| Formula | Symmetry | System | Theory | on-site magnetic moment of the solute [μB] | Defect-induced magnetic moment change ΔM [μB] |
|---|---|---|---|---|---|
| fcc cobalt | - | substitutional Li (Li_Co) | GGA-PBEsol | 0.0 | -2.0 |
| bcc Fe | Im-3m | Au on Fe's site | GGA-PBEsol | 0.2 | -1.3 |